Computed values

At the r²SCAN level, Mg₂LiN₂ (P3̄m1, trigonal) shows a maximum local moment m_max of 0.44 μ_B, a magnetisation μ0M of 0.22 T, an absolute value of the spin polarization at EF of 100 % and an energetic preference for ferromagnetism over the lowest-lying alternative ordering of 21 meV per magnetic atom.